First-principles data

We ran PBEsol on SrGeAs2O8 [C2/m] and found that its ΘD (elastic) is 442.7 K.
We ran PBEsol on cubic Laves phase ZrCo₂ (-0.8% uniaxial strain along [001]) and found that its ρλ figure of merit for c-axis transport is 8.328 10⁻¹⁶ Ω m², its strain energy per atom is 0.569 meV/atom and its uniaxial stress (+ tensile, − compressive) is -1.759 GPa.